First-principles data

1. ferroelectric t-KNbO$_{3}$(001) (P4mm) between (001)-oriented silver plates with no voltage across them, 17 cation planes thick, ending in KO, fcc Ag strained to fit the film, abrupt single-domain model, at the interface that the polarization points toward: r2SCAN+rVV10 (remark: not checked against measurements) O(film)–Ag(electrode) contacts per unit interface area 6.3 per nm², shortest O(film)–Ag(electrode) distance 2.32 Å, interatomic distance averaged over O(film)···Ag(electrode) contacts 2.32 Å, K(film)–Ag(electrode) contacts per unit interface area 31.7 per nm², shortest K(film)–Ag(electrode) distance 2.95 Å, interatomic distance averaged over K(film)···Ag(electrode) contacts 3.57 Å
2. ferroelectric t-PbTiO$_{3}$(001) (P4mm) between (001)-oriented silver plates with no voltage across them, 17 cation planes thick, ending in TiO2, fcc Ag strained to fit the film, abrupt single-domain model, at the interface that the polarization points away from: r2SCAN+rVV10 (remark: not checked against measurements; the electrode is strained by up to 5.0%) O(film)–Ag(electrode) contacts per unit interface area 13.3 per nm², shortest O(film)–Ag(electrode) distance 2.28 Å, interatomic distance averaged over O(film)···Ag(electrode) contacts 2.28 Å, Ti(film)–Ag(electrode) contacts per unit interface area 26.6 per nm², shortest Ti(film)–Ag(electrode) distance 3.22 Å, interatomic distance averaged over Ti(film)···Ag(electrode) contacts 3.22 Å